First-principles data

DFT-r2SCAN run on Mn2VAs (Fm-3m) finished: interband ε2 (3 eV) = 15, interband ε2 (5 eV) = 12
DFT-r2SCAN run on AlIn4CuSe8 (P-42m) finished: r2SCAN gap without the coupling = 0.67 eV